- CuPd9Sc2 [P4/mmm]: DFT (r2SCAN) mean atoms-in-molecules (AIM) charge on Sc 1.67 e, mean atoms-in-molecules (AIM) charge on Pd -0.40 e, mean atoms-in-molecules (AIM) charge on Cu 0.30 e
- Au6Ag2Sb [C2/m]: DFT (r2SCAN) mean atoms-in-molecules (AIM) charge on Ag 0.27 e, mean atoms-in-molecules (AIM) charge on Au -0.18 e, mean atoms-in-molecules (AIM) charge on Sb 0.53 e
- Ag6Mo2O7ClF3 [P3m1]: DFT (r2SCAN) mean atoms-in-molecules (AIM) charge on Ag 0.74 e, mean atoms-in-molecules (AIM) charge on Mo 2.77 e, mean atoms-in-molecules (AIM) charge on O -1.02 e, mean atoms-in-molecules (AIM) charge on Cl -0.57 e, mean atoms-in-molecules (AIM) charge on F -0.76 e
- AlTi5 [P-62m]: DFT (r2SCAN) mean atoms-in-molecules (AIM) charge on Ti 0.24 e, mean atoms-in-molecules (AIM) charge on Al -1.17 e
- C8H12Br4Se [P-1]: r²SCAN+rVV10 mean atoms-in-molecules (AIM) charge on C -0.03 e, mean atoms-in-molecules (AIM) charge on H 0.06 e, mean atoms-in-molecules (AIM) charge on Se 0.40 e, mean atoms-in-molecules (AIM) charge on Br -0.21 e
- Ga2InPdSc4 [R-3m]: DFT (r2SCAN) mean atoms-in-molecules (AIM) charge on Sc 1.46 e, mean atoms-in-molecules (AIM) charge on Pd -1.83 e, mean atoms-in-molecules (AIM) charge on In -1.27 e, mean atoms-in-molecules (AIM) charge on Ga -1.37 e
- C4H12CuN10O2 [P21/c]: r²SCAN+rVV10 mean atoms-in-molecules (AIM) charge on Cu 1.14 e, mean atoms-in-molecules (AIM) charge on C 0.71 e, mean atoms-in-molecules (AIM) charge on O -1.26 e, mean atoms-in-molecules (AIM) charge on N -0.60 e, mean atoms-in-molecules (AIM) charge on H 0.38 e
- Y4Te3S [Cmmm]: r²SCAN+rVV10 mean atoms-in-molecules (AIM) charge on Y 1.63 e, mean atoms-in-molecules (AIM) charge on Te -1.52 e, mean atoms-in-molecules (AIM) charge on S -1.95 e
- PdRh3Si2 [Pmc2_1]: DFT (r2SCAN) mean atoms-in-molecules (AIM) charge on Rh -0.61 e, mean atoms-in-molecules (AIM) charge on Pd -0.23 e, mean atoms-in-molecules (AIM) charge on Si 1.03 e
- SnCaRa [Pnma]: DFT (r2SCAN) mean atoms-in-molecules (AIM) charge on Ra 1.15 e, mean atoms-in-molecules (AIM) charge on Ca 1.31 e, mean atoms-in-molecules (AIM) charge on Sn -2.46 e
- V3LaO9 [C222_1]: DFT (r2SCAN) mean atoms-in-molecules (AIM) charge on La 2.32 e, mean atoms-in-molecules (AIM) charge on V 2.29 e, mean atoms-in-molecules (AIM) charge on O -1.02 e
- Sr2PaScSb4 [P2/m]: r²SCAN+rVV10 mean atoms-in-molecules (AIM) charge on Sr 1.40 e, mean atoms-in-molecules (AIM) charge on Pa 1.70 e, mean atoms-in-molecules (AIM) charge on Sc 1.61 e, mean atoms-in-molecules (AIM) charge on Sb -1.53 e
- Y3Zr [P-6m2]: DFT (r2SCAN) mean atoms-in-molecules (AIM) charge on Y 0.38 e, mean atoms-in-molecules (AIM) charge on Zr -1.09 e
- CaPt2Cu3 [P6/mmm]: DFT (r2SCAN) mean atoms-in-molecules (AIM) charge on Ca 1.43 e, mean atoms-in-molecules (AIM) charge on Pt -0.83 e, mean atoms-in-molecules (AIM) charge on Cu 0.08 e
- Cu2IrCa3 [Pnma]: DFT (r2SCAN) mean atoms-in-molecules (AIM) charge on Ca 1.32 e, mean atoms-in-molecules (AIM) charge on Ir -1.77 e, mean atoms-in-molecules (AIM) charge on Cu -1.09 e
- C14H10O2N2Br2 [P-1]: r²SCAN+rVV10 mean atoms-in-molecules (AIM) charge on C 0.17 e, mean atoms-in-molecules (AIM) charge on H 0.20 e, mean atoms-in-molecules (AIM) charge on O -1.21 e, mean atoms-in-molecules (AIM) charge on N -0.86 e, mean atoms-in-molecules (AIM) charge on Br -0.10 e
- ZrSb4O12 [I4/mmm]: DFT (r2SCAN) mean atoms-in-molecules (AIM) charge on Zr 2.73 e, mean atoms-in-molecules (AIM) charge on Sb 3.17 e, mean atoms-in-molecules (AIM) charge on O -1.28 e
- EuKP4O12 [P2_1/c]: DFT (r2SCAN) mean atoms-in-molecules (AIM) charge on K 0.91 e, mean atoms-in-molecules (AIM) charge on Eu 2.31 e, mean atoms-in-molecules (AIM) charge on P 3.87 e, mean atoms-in-molecules (AIM) charge on O -1.56 e
- SnRu2Y3 [P4/mmm]: DFT (r2SCAN) mean atoms-in-molecules (AIM) charge on Y 1.51 e, mean atoms-in-molecules (AIM) charge on Ru -1.69 e, mean atoms-in-molecules (AIM) charge on Sn -1.17 e
- SnAgTm [P6_3mc]: DFT (r2SCAN) mean atoms-in-molecules (AIM) charge on Tm 1.58 e, mean atoms-in-molecules (AIM) charge on Ag -0.80 e, mean atoms-in-molecules (AIM) charge on Sn -0.78 e
- GaIn2Tl3I6 [C2/m]: r²SCAN+rVV10 mean atoms-in-molecules (AIM) charge on Tl 0.58 e, mean atoms-in-molecules (AIM) charge on In 0.63 e, mean atoms-in-molecules (AIM) charge on Ga 0.57 e, mean atoms-in-molecules (AIM) charge on I -0.59 e
- IrRuAcGe2 [I-4m2]: DFT (r2SCAN) mean atoms-in-molecules (AIM) charge on Ac 1.75 e, mean atoms-in-molecules (AIM) charge on Ru -0.50 e, mean atoms-in-molecules (AIM) charge on Ir -1.05 e, mean atoms-in-molecules (AIM) charge on Ge -0.10 e
- PuCu2K3Cl9 [C2/m]: r²SCAN+U+rVV10 mean atoms-in-molecules (AIM) charge on K 0.89 e, mean atoms-in-molecules (AIM) charge on Cu 0.79 e, mean atoms-in-molecules (AIM) charge on Pu 2.10 e, mean atoms-in-molecules (AIM) charge on Cl -0.70 e
- RhNiLa2O6 [P2_1/c]: r²SCAN+U mean atoms-in-molecules (AIM) charge on La 2.16 e, mean atoms-in-molecules (AIM) charge on Ni 1.34 e, mean atoms-in-molecules (AIM) charge on Rh 1.55 e, mean atoms-in-molecules (AIM) charge on O -1.20 e